First-principles data

With DFT (r2SCAN), we obtain for GaAs (space group F-43m, no. 216) (stretched along [111] with all other stress components relaxed to a constant 2 GPa hydrostatic tension, stress and strain in excess of their hydrostatic values) a true tensile stress at 1% strain of 1.31 GPa, a true tensile stress at 2.5% strain of 3.14 GPa, a true tensile stress at 5% strain of 5.88 GPa, a true tensile stress at 7.5% strain of 8.15 GPa, a true tensile stress at 10% strain of 9.82 GPa and a true tensile stress at 12.5% strain of 10.7 GPa.

With DFT (PBEsol), we obtain for Ir (space group Fm-3m, no. 225) (uniaxial deformation normal to the (111) planes, Poisson effect suppressed) a true tensile stress at 1.2% strain of 8.70 GPa, a true tensile stress at 3% strain of 20.0 GPa and a true tensile stress at 6% strain of 34.8 GPa.

With DFT (PBEsol), we obtain for Al3Ru2 (space group I4/mmm, no. 139) (Os2Al3-type, uniaxial tension along [001], other stress components relaxed) a true tensile stress at 15% strain of 15.6 GPa, a true tensile stress at 17.5% strain of 15.8 GPa, a true tensile stress at 20% strain of 15.5 GPa and a true tensile stress at 22.5% strain of 14.7 GPa.

Calculations on NbN (space group Fm-3m) (in tension along [111], other stresses relaxed) with RPBE (remark: in r2SCAN the structure is unstable, or nearly so, even before it's strained) yield a true tensile stress at 1% strain of 1.74 GPa, a true tensile stress at 2.5% strain of 4.56 GPa, a true tensile stress at 5% strain of 9.63 GPa, a true tensile stress at 7.5% strain of 13.9 GPa, a true tensile stress at 10% strain of 17.4 GPa and a true tensile stress at 12.5% strain of 19.4 GPa.

With RPBE, we obtain for MgO (space group Fm-3m) (in tension along [110], other stresses relaxed) a true tensile stress at 15% strain of 23.7 GPa.

Calculations on Al2O3 (space group R-3c, no. 167) (corundum structure, uniaxial tension along [2-1-10], all other stress components relaxed) with DFT (PBEsol) yield a true tensile stress at 1% strain of 3.94 GPa, a true tensile stress at 2.5% strain of 9.72 GPa, a true tensile stress at 5% strain of 18.6 GPa, a true tensile stress at 7.5% strain of 26.5 GPa, a true tensile stress at 10% strain of 32.6 GPa and a true tensile stress at 12.5% strain of 37.0 GPa.

With DFT (PBEsol), we obtain for GeTe (space group R3m, no. 160) (polar rhombohedral structure, in tension along [0001], other stresses relaxed) a true tensile stress at 1% strain of 0.47 GPa, a true tensile stress at 2.5% strain of 1.05 GPa, a true tensile stress at 5% strain of 1.86 GPa, a true tensile stress at 7.5% strain of 2.48 GPa, a true tensile stress at 10% strain of 2.88 GPa and a true tensile stress at 11.2% strain of 3.01 GPa.

With DFT (r2SCAN), we obtain for GaN (space group P6_3mc, no. 186) (hexagonal wurtzite, uniaxial [0001] tension superimposed on a constant hydrostatic tensile preload of 2 GPa, other stresses relaxed, stress and strain zeroed after preloading) a true tensile stress at 13.2% strain of 32.1 GPa, a true tensile stress at 13.8% strain of 31.8 GPa, a true tensile stress at 14.4% strain of 31.3 GPa and a true tensile stress at 15% strain of 30.6 GPa.

With DFT (PBEsol), we obtain for La2O3 (space group P-3m1, no. 164) (A-type structure, in tension along [10-10], other stresses relaxed) a true tensile stress at 1% strain of 0.88 GPa, a true tensile stress at 2.5% strain of 2.12 GPa, a true tensile stress at 5% strain of 3.86 GPa, a true tensile stress at 7.5% strain of 5.38 GPa, a true tensile stress at 10% strain of 6.73 GPa and a true tensile stress at 12.5% strain of 8.02 GPa.

With DFT (PBEsol), we obtain for Cu (space group Fm-3m) (under a constant hydrostatic tension of 2 GPa, in tension along [100], other stresses relaxed, stress and strain counted from the hydrostatic state) (remark: past the first instability in r2SCAN) a true tensile stress at 27.5% strain of 25.4 GPa, a true tensile stress at 30% strain of 26.3 GPa, a true tensile stress at 32.5% strain of 26.9 GPa, a true tensile stress at 35% strain of 27.2 GPa, a true tensile stress at 37.5% strain of 27.3 GPa and a true tensile stress at 40% strain of 27.1 GPa.

Calculations on MoSi2 (space group I4/mmm, no. 139) (C11b structure, uniaxial tension along [001], all other stress components relaxed) with RPBE yield a true tensile stress at 1% strain of 4.34 GPa, a true tensile stress at 2.5% strain of 10.2 GPa, a true tensile stress at 5% strain of 18.1 GPa and a true tensile stress at 7.5% strain of 23.8 GPa.

With DFT (r2SCAN), we obtain for an ordered alloy with As on 1 of 8 N sites in AlN (space group P63mc) (wurtzite structure, neutral Al8N7As cell of symmetry P3m1, in tension along [0001], other stresses relaxed) a true tensile stress at 11.2% strain of 27.8 GPa and a true tensile stress at 11.9% strain of 27.6 GPa.

Calculations on C (space group Fd-3m, no. 227) (uniaxial tension along [111] superimposed on a constant hydrostatic pressure of 8 GPa, other stress components relaxed, stress and strain relative to the hydrostatic state) with DFT (PBEsol) yield a true tensile stress at 1% strain of 12.3 GPa, a true tensile stress at 2.5% strain of 29.3 GPa, a true tensile stress at 5% strain of 53.9 GPa, a true tensile stress at 7.5% strain of 73.6 GPa, a true tensile stress at 10% strain of 87.9 GPa and a true tensile stress at 12.5% strain of 96.3 GPa.

With DFT (r2SCAN), we obtain for an ordered alloy with Sc on 1 of 8 In sites in InP (space group F-43m) (neutral In7ScP8 cell of symmetry F-43m, in tension along [111], other stresses relaxed) a true tensile stress at 15% strain of 12.0 GPa, a true tensile stress at 16.8% strain of 12.2 GPa, a true tensile stress at 17.5% strain of 12.1 GPa, a true tensile stress at 18.8% strain of 11.9 GPa and a true tensile stress at 20% strain of 10.6 GPa.

Calculations on Ga2O3 (space group C2/m, no. 12) (β-Ga2O3 structure, b < c < a, β = 104°, uniaxial tensile stress along [101]) with DFT (PBEsol) yield a true tensile stress at 11.9% strain of 11.8 GPa, a true tensile stress at 12.2% strain of 11.7 GPa, a true tensile stress at 12.5% strain of 11.4 GPa, a true tensile stress at 12.8% strain of 11.1 GPa, a true tensile stress at 13.1% strain of 10.6 GPa and a true tensile stress at 13.8% strain of 9.62 GPa.

With RPBE, we obtain for Al (space group Fm-3m, no. 225) (stretched along [111] with all other stress components relaxed to a constant 2 GPa hydrostatic tension, stress and strain in excess of their hydrostatic values) a true tensile stress at 15% strain of 7.00 GPa.

Calculations on ZrO2 (space group P4_2/nmc, no. 137) (tetragonal structure, in tension along [001], other stresses relaxed) with DFT (PBEsol) (remark: past the first instability in r2SCAN) yield a true tensile stress at 16% strain of 18.3 GPa, a true tensile stress at 17.5% strain of 18.3 GPa, a true tensile stress at 20% strain of 18.0 GPa and a true tensile stress at 22.5% strain of 17.2 GPa.

Calculations on Mo (space group Im-3m) (in uniaxial strain normal to (111), lateral lattice held) with DFT (r2SCAN) (remark: past the first instability in r2SCAN) yield a true tensile stress at 33% strain of 45.6 GPa, a true tensile stress at 36% strain of 45.2 GPa, a true tensile stress at 39% strain of 45.0 GPa, a true tensile stress at 42% strain of 44.8 GPa, a true tensile stress at 45% strain of 44.7 GPa and a true tensile stress at 48% strain of 44.5 GPa.

With RPBE, we obtain for Ge (space group Fd-3m, no. 227) ([100] tensile deformation with full transverse and shear relaxation) a true tensile stress at 30% strain of 12.7 GPa.

Calculations on WSi2 (space group I4/mmm, no. 139) (C11b phase, tensile loading in the [001] direction at a fixed hydrostatic pressure of −2 GPa, remaining stresses relaxed, stress and strain measured from the hydrostatically loaded crystal) with RPBE yield a true tensile stress at 1% strain of 4.52 GPa, a true tensile stress at 2.5% strain of 10.5 GPa, a true tensile stress at 5% strain of 18.4 GPa and a true tensile stress at 7.5% strain of 24.4 GPa.

Calculations on Ru (space group P6_3/mmc, no. 194) (uniaxial tension along [0001] superimposed on a constant hydrostatic pressure of 4 GPa, other stress components relaxed, stress and strain relative to the hydrostatic state) with DFT (PBEsol) (remark: past the first instability in r2SCAN) yield a true tensile stress at 10% strain of 47.4 GPa, a true tensile stress at 12.5% strain of 53.7 GPa, a true tensile stress at 15% strain of 57.0 GPa, a true tensile stress at 17.5% strain of 57.8 GPa, a true tensile stress at 20% strain of 57.6 GPa and a true tensile stress at 22.5% strain of 56.9 GPa.

With RPBE, we obtain for CoSi2 (space group Fm-3m, no. 225) (CaF2-type, under uniaxial tensile stress along [111]) a true tensile stress at 22.5% strain of 27.1 GPa.

With RPBE, we obtain for an ordered alloy with C substituting for 1 of 32 Si atoms in Si (space group Fd-3m, no. 227) (charge-neutral Si31C cell with I-43m symmetry, under [111] uniaxial tensile stress, remaining stresses zero) a true tensile stress at 1% strain of 1.78 GPa, a true tensile stress at 2.5% strain of 4.36 GPa, a true tensile stress at 5% strain of 8.35 GPa, a true tensile stress at 7.5% strain of 11.8 GPa, a true tensile stress at 8.8% strain of 13.4 GPa and a true tensile stress at 10% strain of 14.7 GPa.

Calculations on Co (space group P6_3/mmc, no. 194) (stretched along [2-1-10] with all other stress components relaxed to a constant 2 GPa hydrostatic tension, stress and strain in excess of their hydrostatic values) with DFT (r2SCAN) yield a true tensile stress at 1% strain of 1.48 GPa, a true tensile stress at 1.75% strain of 2.31 GPa, a true tensile stress at 2.1% strain of 2.67 GPa, a true tensile stress at 2.5% strain of 2.85 GPa, a true tensile stress at 2.8% strain of 2.93 GPa and a true tensile stress at 3.1% strain of 2.82 GPa.